{"formula": "c-boron nitride", "case": "lanthanum-on-boron substitution (La_B), electrically neutral", "xc": "r2SCAN", "d_La–N (4 nearest N) [Å]": 2.05, "La–N bond-stretching force constant (4 nearest N neighbours) [eV/Å²]": 22.0}